Calculated properties

## tetragonal ZrTi2Pt9 in P4/mmm, neutral Pt-site vacancy (site 3 of 4), supercell size: 24 atoms
PBEsol results
remark: doubtful: the average over energy may be far from the value at the Fermi level itself, and can even change the other way
average DOS within approximately ±0.4 eV of the Fermi level: 0.593 states/eV per atom

## NbRu3Si2 in P4/mmm, Ni substituting for Ru (13-fold site), 1 in 12
rev-vdW-DF2 results
average DOS within approximately ±0.4 eV of the Fermi level: 0.499 states/eV per atom

## trigonal Mg3Y3Rh2Zn in P31m
PBEsol results
average DOS within approximately ±0.4 eV of the Fermi level: 0.652 states/eV per atom

## hexagonal Sc6ZnSb2 in P-62m
r2SCAN results
average DOS within approximately ±0.4 eV of the Fermi level: 1.140 states/eV per atom

## tetragonal Ru3Pt2 in I4/mmm, neutral Pt-site vacancy, supercell size: 25 atoms
PBEsol results
average DOS within approximately ±0.4 eV of the Fermi level: 1.093 states/eV per atom

## tetragonal Ba5InSi2 in I4/mcm, neutral Si-site vacancy, supercell size: 32 atoms
PBEsol results
average DOS within approximately ±0.4 eV of the Fermi level: 0.888 states/eV per atom

## cubic PdCuZn2 in Fm-3m
LDA results
average DOS within approximately ±0.4 eV of the Fermi level: 0.312 states/eV per atom

## cubic Ba2LiOsO6 in Fm-3m, neutral Ba-site vacancy, supercell size: 40 atoms
AM05 results
average DOS within approximately ±0.4 eV of the Fermi level: 0.417 states/eV per atom

## Pd2SeS3 in P21, neutral Se vacancy, 24-atom cell
PBEsol results
average DOS within approximately ±0.4 eV of the Fermi level: 0.264 states/eV per atom

## CaYPd6 in P-6m2
optB88-vdW results
average DOS within approximately ±0.4 eV of the Fermi level: 0.744 states/eV per atom

## ZnWN2 in P63mc
LDA results
average DOS within approximately ±0.4 eV of the Fermi level: 0.053 states/eV per atom

## hexagonal Nb3S4 in P63/m, substitutional B impurity at the S site (6-fold site), 1 of 16 replaced
GFN1-xTB (tight binding) results
average DOS within approximately ±0.4 eV of the Fermi level: 1.048 states/eV per atom

## orthorhombic Pd2Pt3Ni2 in Fmm2
r2SCAN results
average DOS within approximately ±0.4 eV of the Fermi level: 1.187 states/eV per atom
spin polarization near E_F: -35.45 %
maximum atom-resolved spin moment: 0.892 Bohr magnetons

## Cr3Si-type V3Ge
rev-vdW-DF2 results
average DOS within approximately ±0.4 eV of the Fermi level: 1.288 states/eV per atom

## trigonal Mg2Y3In in P-3m1, substitutional Cd impurity at the In site, with 16.7% cadmium
HSE06 results
average DOS within approximately ±0.4 eV of the Fermi level: 0.650 states/eV per atom

## cubic MgTaRuCo in F-43m
LDA results
average DOS within approximately ±0.4 eV of the Fermi level: 0.344 states/eV per atom

## Ru4Rh5 in I4/mmm
MS2 results
average DOS within approximately ±0.4 eV of the Fermi level: 0.967 states/eV per atom

## orthorhombic Sr2CuO3 in Immm
HISS results
average DOS within approximately ±0.4 eV of the Fermi level: 0.095 states/eV per atom

## rhombohedral Nb7Rh in R-3m, neutral Nb-site vacancy (site 3 of 3), supercell size: 32 atoms
TM results
average DOS within approximately ±0.4 eV of the Fermi level: 0.961 states/eV per atom

## tetragonal Mo6PtAl in P-4m2, neutral Mo antisite on the Pt site, supercell size: 32 atoms
HSE06 results
average DOS within approximately ±0.4 eV of the Fermi level: 0.547 states/eV per atom

## orthorhombic La7Ni16 in Fmm2
MS-PBEl results
average DOS within approximately ±0.4 eV of the Fermi level: 0.668 states/eV per atom

## hexagonal MoAl5 in P6322, substitutional Pd impurity at the Al site (site 3 of 3), 1 of 40 replaced
r2SCAN+D3(BJ)-ATM results
average DOS within approximately ±0.4 eV of the Fermi level: 0.229 states/eV per atom

## rhombohedral SrRuO3 in R-3m
PBEsol results
average DOS within approximately ±0.4 eV of the Fermi level: 0.595 states/eV per atom

## Mg9In2Sn in P4/mmm
OFR2 results
average DOS within approximately ±0.4 eV of the Fermi level: 0.386 states/eV per atom

## tetragonal Fe3Pt4Ni5 in P-4m2, neutral Pt-site vacancy (next to 4 Fe and 8 Ni), supercell size: 48 atoms
PBEsol results
average DOS within approximately ±0.4 eV of the Fermi level: 0.922 states/eV per atom
spin polarization near E_F: -54.94 %
net spin magnetisation per cell: 55.77 Bohr magnetons
maximum atom-resolved spin moment: 3.103 Bohr magnetons

## tetragonal CaPd2Ag4 in I4/mmm, neutral Ag self-interstitial, supercell size: 28 atoms
optPBE-vdW results
average DOS within approximately ±0.4 eV of the Fermi level: 0.361 states/eV per atom

## tetragonal Sc2AsSe in P4/mmm, neutral Se-site vacancy, supercell size: 32 atoms
r2SCAN results
average DOS within approximately ±0.4 eV of the Fermi level: 0.411 states/eV per atom

## tetragonal YPd5Si in P4/mmm, substitutional Au impurity at the Pd site (12-fold site), 1 of 20 replaced
HSE06 results
average DOS within approximately ±0.4 eV of the Fermi level: 0.151 states/eV per atom

## monoclinic Ca2CdAuZn4 in Pm
PBEsol results
average DOS within approximately ±0.4 eV of the Fermi level: 0.519 states/eV per atom
mixing enthalpy with respect to Cmcm CaAuZn2 and Cmcm CaCdZn2: 13.17 meV per atom

## Pt3S4 in Pm-3n
r2SCAN-L results
average DOS within approximately ±0.4 eV of the Fermi level: 1.131 states/eV per atom

## tetragonal Y2Pd4GaSn3 in P-4m2
PBEsol results
average DOS within approximately ±0.4 eV of the Fermi level: 0.512 states/eV per atom

## tetragonal Ti2WSi2 in P4/mbm
PBEsol results
average DOS within approximately ±0.4 eV of the Fermi level: 0.461 states/eV per atom